polar o-phase (Pca21) HfO₂ (101) film with 8 layers of metal ions and vacuum on both sides, c as the polar axis, biaxial strain of +1.5%, OH⁻/H⁺ adsorbed on the positive/negative polar surfaces, 1 each per 37 Å²
functional: r²SCAN+rVV10
remark: not checked against measurements; sensitive to the arrangement of H; the k-mesh can miss a band edge
electron affinity from the bulk CBM at the positive polar surface: 2.78 eV
E_ea relative to the bulk conduction-band edge (negatively polarised face): 1.14 eV

a free-standing (110) film of 6 cation layers cut from tetragonal (P42/nmc) Hf0.5Zr0.5O2, indexed on a 3.6 × 3.6 × 5.2 Å cell, Hf and Zr in alternate planes, with 2 H2O taken up on each face per 26 Å² cell
functional: one-shot HSE06 on r²SCAN+rVV10 orbitals and geometries
remark: not checked against measurements; it may have no barrier to the lower form; sensitive to the arrangement of H; only metastable; the k-mesh can miss a band edge
average bulk-based EA of the two surfaces: 0.72 eV

unsupported ultrathin film of rutile-phase GeO₂ (P42/mnm) consisting of 10 cation planes parallel to (100), nothing adsorbed on either face
functional: one-shot HSE06 on r²SCAN+rVV10 orbitals and geometries
remark: not checked against measurements; the k-mesh can miss a band edge
average bulk-based EA of the two surfaces: 5.86 eV

polar o-phase (Pca21) ZrO₂ (100) film with 6 layers of metal ions and vacuum on both sides, polarization axis c, -3% applied biaxial strain, adsorbate-free
functional: HSE06 on r²SCAN+rVV10 geometries
remark: not checked against measurements; the k-mesh can miss a band edge
average bulk-based EA of the two surfaces: 3.28 eV

a free-standing (-201) film of 6 cation layers cut from θ (C2/m) Al2O3, indexed on a 11.8 × 2.9 × 5.6 Å cell, bare
functional: r²SCAN+rVV10
remark: not checked against measurements; the k-mesh can miss a band edge
average bulk-based EA of the two surfaces: 2.69 eV

self-standing TiO₂(210) film of 2 cationic layers derived from the bulk brookite structure, hkl relative to a 9.2 Å × 5.4 Å × 5.1 Å cell, unpassivated
functional: one-shot HSE06 on r²SCAN+rVV10 orbitals and geometries
remark: not checked against measurements; one-shot gaps come out too wide in this compound; the k-mesh can miss a band edge
average electron affinity (EA) of the top and bottom surfaces: 3.63 eV
calculated band-gap energy (counting any surface states): 4.92 eV

a free-standing (110) film of 5 cation layers cut from α-PbO2-type (Pbcn) SnO2, indexed on a 4.7 × 5.7 × 5.2 Å cell, bare
functional: one-shot HSE06 on r²SCAN+rVV10 orbitals and geometries
remark: not checked against measurements; a one-shot gap may be too wide; the k-mesh can miss a band edge
average bulk-based EA of the two surfaces: 5.60 eV

wurtzite AlN (112̄0) slab model (space group P63mc, 10 cation layers, no substrate), nothing adsorbed on either face
functional: r²SCAN+rVV10
remark: not checked against measurements; the k-mesh can miss a band edge
average bulk-based EA of the two surfaces: 1.30 eV

free-standing (01-11) film of 6 cation layers cut from hexagonal (P-3m1) La2O3, lattice allowed to relax in the film plane, areas evaluated as cut, nothing adsorbed, axes of the 3.9 × 3.9 × 6.1 Å cell
functional: HSE06 on r²SCAN+rVV10 geometries
remark: not checked against measurements; the k-mesh can miss a band edge
average bulk-based EA of the two surfaces: 0.57 eV